Calculated properties

Task: estimate the transition-state theory on optB88-vdW//r2SCAN+rVV10 (no better than guessing on published processes) result for the initial uptake of tetrakis(dimethylamido)hafnium after the inhibitor bis(dimethylamino)dimethylsilane (100 Pa; a full layer wherever it stays) on bare Pt(111) versus amorphous HfO2 with 6.7 OH per nm² (precursor at 10 Pa) (remark: r2SCAN+rVV10 missed its lab check on sticking probabilities; first steps on ideal surfaces, not a film's selectivity; one patch of a glass that a learned potential made; the limits are for a further step that takes 1 s or no time; this approach missed its lab check on selectivity; uptake on HfO2 is rough; uptake on Pt(111) may be too high).
Answer: lower bound on the base-10 logarithm of the uptake rate on Pt(111) relative to HfO2 at 150 °C 5.0, lower bound on the base-10 logarithm of the uptake rate on Pt(111) relative to HfO2 at 250 °C 4.3, lower bound on the base-10 logarithm of the uptake rate on Pt(111) relative to HfO2 at 350 °C 3.9, upper limit of log10(R_Pt(111)/R_HfO2) for uptake at 150 °C 12.0, upper limit of log10(R_Pt(111)/R_HfO2) for uptake at 250 °C 10.0 and upper limit of log10(R_Pt(111)/R_HfO2) for uptake at 350 °C 8.7